Simulation summary

According to r²SCAN, monoclinic Ge1 O14 Ta2 Zr4 [No. 15] has a mass density of 6.65 g/cm³, an energy relative to competing phases of 32 meV per atom and a cohesion energy of 7.19 eV/atom.
According to r²SCAN, rhombohedral C4 Hf3 U1 [No. 166] has a mass density of 12.88 g/cm³, an energy relative to competing phases of 10 meV per atom, a cohesion energy of 7.75 eV/atom and a Fermi-level density of states of 0.34 per eV per atom.
At the r2SCAN+rVV10 level, KTl2In3Se6 [C2/m] shows a volume per atom of 26.7 Å³/atom.
According to r²SCAN, trigonal B18 Nb4 Pt5 V6 [No. 164] has a magnetic moment of 0.00 μ_B/atom.